compound & symmetry & system & functional & electron affinity [eV] \\
\hline
NiSi₆₄ (100) surface & P4̄3m & 8 Si termination above 8 Si, 8 Si, 8 Si, 8 Si, 8 Si and NiSi₈, from the bulk band edges & HSE06 & 4.78 \\